{"compound": "BeGaAlSe4", "space_group": "I-4", "system": "neutral V_Al defect, periodic cell with 56 atoms", "method": "PBEsol", "net spin magnetic moment per cell [μ_B]": 2.987, "maximum local spin moment [μ_B]": 0.293}
{"compound": "GaAl3P4", "space_group": "Amm2", "system": "neutral V_Al defect (site 2 of 2), periodic cell with 32 atoms", "method": "PBEsol", "remark": "doubtful: the moment doesn't fit the electron count, so bands are partly filled on this k-mesh", "net spin magnetic moment per cell [μ_B]": 1.332, "maximum local spin moment [μ_B]": 0.173}
{"compound": "TlBC4N4", "space_group": "C2/c", "system": "P substituting for C, 1 in 16", "method": "r2SCAN", "net spin magnetic moment per cell [μ_B]": 1, "maximum local spin moment [μ_B]": 0.377}
{"compound": "In7GaTe3Se5", "space_group": "P3m1", "system": "P_Se defect (site 2 of 5), on 1 of 15 sublattice sites", "method": "rVV10", "remark": "doubtful", "net spin magnetic moment per cell [μ_B]": 0.344, "maximum local spin moment [μ_B]": 0.060}
{"compound": "chalcopyrite AgInTe2", "system": "Gd_Ag defect, on 1 of 8 sublattice sites", "method": "r²SCAN+SOC", "remark": "doubtful", "net spin magnetic moment per cell [μ_B]": 7.879, "maximum local spin moment [μ_B]": 6.911, "maximum magnitude of the site-projected orbital moment [μ_B]": 0.059}
{"compound": "FePt9Cu2", "space_group": "P4/mmm", "system": "neutral V_Pt defect (site 1 of 4), periodic cell with 48 atoms", "method": "PBEsol", "remark": "not the ground state; doubtful", "net spin magnetic moment per cell [μ_B]": 15.16}
{"compound": "ZrGeO4", "space_group": "I41/a", "system": "Mn substituting for Ge, 12.5% Mn", "method": "r²SCAN+rVV10", "net spin magnetic moment per cell [μ_B]": 3, "maximum local spin moment [μ_B]": 2.489}
{"compound": "In3GaSe2S2", "space_group": "P3m1", "system": "neutral V_In defect (site 2 of 6), periodic cell with 48 atoms", "method": "DD-r²SCANH", "remark": "doubtful", "net spin magnetic moment per cell [μ_B]": 0.500, "maximum local spin moment [μ_B]": 0.109}
{"compound": "WO3", "space_group": "Pm-3m", "system": "Cu_W defect, x_Cu = 12.5%", "method": "r2SCAN", "net spin magnetic moment per cell [μ_B]": 5, "maximum local spin moment [μ_B]": 1.152}
{"compound": "OsHCl6", "space_group": "C2/m", "system": "Tc_Os defect, on 1 of 4 sublattice sites", "method": "SCAN+rVV10", "net spin magnetic moment per cell [μ_B]": 1, "maximum local spin moment [μ_B]": 1.893}
{"compound": "Sr3Ga3Ge2TaO14", "space_group": "P321", "system": "neutral V_Sr defect, periodic cell with 46 atoms", "method": "GAM", "net spin magnetic moment per cell [μ_B]": 2.001, "maximum local spin moment [μ_B]": 0.399}
{"compound": "K3NbSeTe3", "space_group": "R3m", "system": "neutral Te vacancy, 32-atom cell", "method": "LDA", "net spin magnetic moment per cell [μ_B]": 1.944, "maximum local spin moment [μ_B]": 1.515}
{"compound": "fergusonite LuTaO4", "space_group": "C2/c", "system": "Zn_Ta defect, on 1 of 4 sublattice sites", "method": "r2SCAN", "net spin magnetic moment per cell [μ_B]": 3, "maximum local spin moment [μ_B]": 0.774}
{"compound": "Ni7Au2", "space_group": "P-31m", "system": "Pt_Ni defect (next to 6 Au and 6 Ni), on 1 of 21 sublattice sites", "method": "r2SCAN", "remark": "doubtful", "net spin magnetic moment per cell [μ_B]": 14.84}
{"compound": "Ag4Cl3Br", "space_group": "I-42m", "system": "Se_Cl defect (site 2 of 2), on 1 of 12 sublattice sites", "method": "r²SCANh", "remark": "doubtful", "net spin magnetic moment per cell [μ_B]": 1, "maximum local spin moment [μ_B]": 0.330}
{"compound": "spinel Ni2GeO4", "system": "Sn_Ni defect, x_Sn = 25%", "method": "PBEsol+SOC", "remark": "doubtful: the moment doesn't fit the electron count, so bands are partly filled on this k-mesh", "net spin magnetic moment per cell [μ_B]": 4.474, "maximum local spin moment [μ_B]": 1.315, "maximum magnitude of the site-projected orbital moment [μ_B]": 0.124}